Simulation summary

r2SCAN meta-GGA predicts that Ta4AlC3 MAX phase has a resistivity × MFP, worst axis of 48.8 ×10⁻¹⁶ Ω m². r2SCAN meta-GGA gives monoclinic Al2 Ge3 La2 (C2/m) a resistivity × MFP, worst axis of 40.7 ×10⁻¹⁶ Ω m². r²SCAN+rVV10 gives rhombohedral Pt3 Rh1 Se8 (R-3m) a resistivity × MFP, worst axis of 75.9 ×10⁻¹⁶ Ω m². r2SCAN meta-GGA gives trigonal Al1 Ga2 Pt2 (P-3m1) a resistivity × MFP, worst axis of 23.4 ×10⁻¹⁶ Ω m². r2SCAN meta-GGA predicts that orthorhombic Ga1 In5 Pd6 (Cmmm) has a resistivity × MFP, worst axis of 14.7 ×10⁻¹⁶ Ω m². r2SCAN meta-GGA gives tetragonal Mn2 Pd9 Zn1 (P4/mmm) a resistivity × MFP, worst axis of 17.7 ×10⁻¹⁶ Ω m². r2SCAN meta-GGA gives monoclinic Ca2 Fe2 N1 Si2 (C2/m) a resistivity × MFP, worst axis of 43.1 ×10⁻¹⁶ Ω m². r2SCAN meta-GGA predicts that Ti5Bi (Cmmm) has a resistivity × MFP, worst axis of 44.5 ×10⁻¹⁶ Ω m². r2SCAN meta-GGA gives MgNiAl9 (P63/mmc) a resistivity × MFP, worst axis of 15.6 ×10⁻¹⁶ Ω m². r2SCAN meta-GGA gives orthorhombic Ni1 Rh2 Sb1 (Pmmn) a resistivity × MFP, worst axis of 12.7 ×10⁻¹⁶ Ω m² and a current spin polarization of 40 %. r2SCAN meta-GGA predicts that Y3PtAl3Sn2 (P-62m) has a resistivity × MFP, worst axis of 33.1 ×10⁻¹⁶ Ω m². r2SCAN meta-GGA gives tetragonal La3 Mg1 Y2 (P4/mmm) a resistivity × MFP, worst axis of 70.1 ×10⁻¹⁶ Ω m² and a current spin polarization of 27 %. r2SCAN meta-GGA predicts that orthorhombic Ca4 Cu3 In1 (Pmm2) has a resistivity × MFP, worst axis of 26.5 ×10⁻¹⁶ Ω m². r2SCAN meta-GGA predicts that Sr3In4Ge4 (Immm) has a resistivity × MFP, worst axis of 49.6 ×10⁻¹⁶ Ω m². r2SCAN meta-GGA gives hexagonal Ga1 Zn1 Zr1 (P-6m2) a resistivity × MFP, worst axis of 25.9 ×10⁻¹⁶ Ω m². r2SCAN meta-GGA predicts that orthorhombic Ni5 P2 Zr1 (Immm) has a resistivity × MFP, worst axis of 14.3 ×10⁻¹⁶ Ω m². r2SCAN meta-GGA predicts that hexagonal Ge1 Ni3 (P63/mmc) has a resistivity × MFP, worst axis of 20.9 ×10⁻¹⁶ Ω m². r2SCAN meta-GGA gives tetragonal Rh2 Ti3 Zn1 (P4/mmm) a resistivity × MFP, worst axis of 17.7 ×10⁻¹⁶ Ω m². r2SCAN meta-GGA predicts that rhombohedral Cu4 P10 Sb1 (R3m) has a resistivity × MFP, worst axis of 73.4 ×10⁻¹⁶ Ω m². r2SCAN meta-GGA gives triclinic Mn8 Nb3 Ta1 (P1) a resistivity × MFP, worst axis of 30.0 ×10⁻¹⁶ Ω m² and a current spin polarization of -1 %. r²SCAN+rVV10 gives Ag3Te2S (Cmcm) a resistivity × MFP, worst axis of 201 ×10⁻¹⁶ Ω m². r2SCAN meta-GGA predicts that tetragonal Bi4 Pd5 (I4/m) has a resistivity × MFP, worst axis of 21.1 ×10⁻¹⁶ Ω m². r2SCAN meta-GGA gives monoclinic Ag2 In4 Sn1 (Cm) a resistivity × MFP, worst axis of 22.8 ×10⁻¹⁶ Ω m². r2SCAN meta-GGA gives tetragonal Ca5 Ge1 Pd2 (I4/mcm) a resistivity × MFP, worst axis of 33.1 ×10⁻¹⁶ Ω m² and a current spin polarization of -3 %. r2SCAN meta-GGA gives monoclinic C1 Se5 V4 (C2/m) a resistivity × MFP, worst axis of 216 ×10⁻¹⁶ Ω m². r2SCAN meta-GGA predicts that HfCrSi (Pnma) has a resistivity × MFP, worst axis of 71.5 ×10⁻¹⁶ Ω m². r2SCAN meta-GGA predicts that orthorhombic Fe1 Ir1 Zn1 (Imm2) has a resistivity × MFP, worst axis of 12.3 ×10⁻¹⁶ Ω m² and a current spin polarization of 52 %. r2SCAN meta-GGA gives tetragonal Mn1 Ni12 Sb3 (P4/mmm) a resistivity × MFP, worst axis of 28.4 ×10⁻¹⁶ Ω m² and a current spin polarization of 51 %. r2SCAN meta-GGA predicts that trigonal Hf2 N3 Sc1 (P-3m1) has a resistivity × MFP, worst axis of 11.8 ×10⁻¹⁶ Ω m². r2SCAN meta-GGA gives orthorhombic Cr1 V5 (Cmmm) a resistivity × MFP, worst axis of 6.54 ×10⁻¹⁶ Ω m² and a current spin polarization of 21 %. r2SCAN meta-GGA gives Y2GaP (Cmcm) a resistivity × MFP, worst axis of 163 ×10⁻¹⁶ Ω m². r2SCAN meta-GGA predicts that BaCu3Si2 (C2/m) has a resistivity × MFP, worst axis of 36.1 ×10⁻¹⁶ Ω m².